First-principles data

AlBN2 in R3m, +0.5% uniaxial strain along [0001] by PBEsol => cell length a 2.844 Å, length of lattice vector c 14.08 Å, crystal density 3.322 g/cm³, mean nearest-neighbour (NN) spacing 1.645 Å, shortest Al–X distance (X in the first shell) 1.806 Å, maximum first-shell bond length around aluminum 1.888 Å